- Mg2Hf2AsP3 (Pm, monoclinic), at 1.5 GPa: r2SCAN longest Mg–X distance (X = first-shell neighbor) 2.701 Å, change in cell volume -1.570 %
- MgPb3Sn2Te6 (C2/m), at 4 GPa: HSE06 longest Mg–X distance (X = first-shell neighbor) 2.987 Å, change in cell volume -7.474 %
- Mg2AgZn2Hg (C2/m, monoclinic), under biaxial strain of +1.5% in the (001) plane: PBEsol longest Mg–X distance (X = first-shell neighbor) 3.328 Å, strain perpendicular to the (001) plane -0.974 %
- Mg2Sc2MoWO8 (C2/m, monoclinic), at 5 GPa: HSE06 (remark: not the ground state) longest Mg–X distance (X = first-shell neighbor) 1.964 Å, change in cell volume -2.856 %